Formula & Symmetry & Case & Theory & Average volume per atom [Å³/atom] \\
\hline
hexagonal ZrScInC & No. 187 & - & DFT (PBEsol) & 18.0 \\
Sr2TiPbO6 & P4/mmm & - & DFT (PBE) & 14.0 \\
rhombohedral Ge$_{9}$Si & No. 160 & -1.2% biaxial strain in the (0001) plane & GFN1-xTB (tight binding) & 23.8 \\
monoclinic Ta$_{2}$WC$_{3}$ & No. 12 & +2.4% uniaxial strain along [010] & DFT (PBEsol) & 10.8 \\